DFT results

[transition-state theory on optB88-vdW//r2SCAN+rVV10 (no better than guessing on published processes)] bare Cu(111) versus methylated amorphous SiO2 (a model of SiOCH), with 2.8 Si-CH3 and 1.4 OH per nm², initial uptake of HfCl4 after the inhibitor butylphosphonic acid (100 Pa; a layer with a one-molecule gap in each cell wherever it stays, which leaves SiOCH with none), precursor at 10 Pa (remark: r2SCAN+rVV10 missed its lab check on sticking probabilities; first steps on ideal surfaces, not a film's selectivity; one patch of a glass that a learned potential made; the slab may have a lower form; this approach missed its lab check on selectivity; uptake on Cu(111) is rough): log10 of the uptake rate on Cu(111) over that on SiOCH (150 °C) = -10.2, log10 of the uptake rate on Cu(111) over that on SiOCH (250 °C) = -8.7, log10 of the uptake rate on Cu(111) over that on SiOCH (350 °C) = -7.4